We ran PBE0-D3(BJ)//ωB97X-D3(BJ) on the gas-phase ligand exchange Ru(CH3)Cp(CO)2 + SiH3N(CH3)2 → Ru(N(CH3)2)Cp(CO)2 + SiH3CH3 (remark: not checked against measurements) and found that its activation enthalpy at 298 K relative to the separated reactants on the singlet surface is 235.6 kJ/mol.

We ran ωB97M-V//ωB97X-D3(BJ) on the gas-phase protolysis Sc(Me-amd)Cp2 + CH3OH → Sc(CH3O)Cp2 + HMe-amd (HMe-amd: N,N'-dimethylacetamidine, Me-amd: N,N'-dimethylacetamidinate) (remark: this method missed its lab check on activation energies; the saddle lies below the separated products) and found that its activation enthalpy at 298 K relative to the separated reactants on the singlet surface is -15.8 kJ/mol.

When the gas-phase oxidative addition TaHCp2 + NH3 → TaH2(NH2)Cp2 is calculated with ωB97M-V//ωB97X-D3(BJ) (remark: this method missed its lab check on activation energies; strong spin-orbit coupling is left out), the activation enthalpy at 298 K relative to the separated reactants on the singlet surface is 34.0 kJ/mol.

When RhF₆ + HN(CH₃)₂ → Rh(N(CH₃)₂)F₅ + HF (protonolysis, gas phase) is calculated with PBE0-D3(BJ)//ωB97X-D3(BJ) (remark: the same calculation in ωB97M-V missed its lab check on activation energies), the Δ‡H at 298 K (quartet path, vs. separated reactants) is -106.9 kJ/mol.

When the gas-phase protolysis Rh(CH3O)2Cl + CH3OH → Rh(CH3O)3 + HCl is calculated with CCSD(T)//ωB97X-D3(BJ) (remark: the same calculation in ωB97M-V missed its lab check on activation energies; the saddle lies below the separated products; its basis overbinds saddles with such heavy atoms, so the barrier is probably too low), the activation enthalpy at 298 K relative to the separated reactants on the singlet surface is 45.9 kJ/mol.

We ran PW6B95-D3(BJ)//ωB97X-D3(BJ) on the gas-phase oxidative addition Rh(EtCp)(CO) + HF → RhH(EtCp)F(CO) (remark: the same calculation in ωB97M-V missed its lab check on activation energies) and found that its activation enthalpy at 298 K relative to the separated reactants on the singlet surface is 13.2 kJ/mol.

When the gas-phase protolysis Nb((CH3)3CN)(N(CH3)2)3 + CH3OH → Nb((CH3)3CN)(N(CH3)2)2(CH3O) + HN(CH3)2 is calculated with r2SCAN-D4//ωB97X-D3(BJ) (remark: the same calculation in ωB97M-V missed its lab check on activation energies), the activation enthalpy at 298 K relative to the separated reactants on the singlet surface is -33.7 kJ/mol.

When the gas-phase oxidative addition RhCp + H2S → RhHCp(SH) is calculated with r2SCAN-D4//ωB97X-D3(BJ) (remark: the same calculation in ωB97M-V missed its lab check on activation energies; spin-contaminated), the activation enthalpy at 298 K relative to the separated reactants on the singlet surface is -89.7 kJ/mol.

When the protonolysis reaction GeCl₂(NH₂)₂(g) + NH₃(g) → GeCl(NH₂)₃(g) + HCl(g) is calculated with CCSD(T)//ωB97X-D3(BJ) (remark: the same calculation in ωB97M-V missed its lab check on activation energies; the saddle lies below the separated products; its basis overbinds saddles with such heavy atoms, so the barrier is probably too low), the activation enthalpy at 298 K relative to the separated reactants on the singlet surface is 20.0 kJ/mol.

When the gas-phase reaction MoCl5 + Si(OH)(NH2)3 → Mo(OSi(NH2)3)Cl4 + HCl (second reactant: a molecular model of a silanol on nitride; surface modeled: silicon nitride) is calculated with PW6B95-D3(BJ)//ωB97X-D3(BJ) (remark: not checked against measurements; another of the model's groups binds in the highest saddle, which may lie too low), the enthalpy of activation at 298 K (doublet pathway, from separated reactants) is -34.7 kJ/mol.

When the gas-phase protolysis MnCp2 + HCl → MnCpCl + CpH is calculated with r2SCAN-D4//ωB97X-D3(BJ) (remark: the same calculation in ωB97M-V missed its lab check on activation energies; a ground state's spin is unsure; a lower saddle may exist), the activation enthalpy at 298 K (from separated reactants, sextet path) is -9.5 kJ/mol.

When the protonolysis reaction Hf(NH₂)I₃(g) + NH₃(g) → Hf(NH₂)₂I₂(g) + HI(g) is calculated with PBE0-D3(BJ)//ωB97X-D3(BJ) (remark: the same calculation in ωB97M-V missed its lab check on activation energies; the saddle lies below the separated products), the activation enthalpy at 298 K relative to the separated reactants on the singlet surface is 57.8 kJ/mol.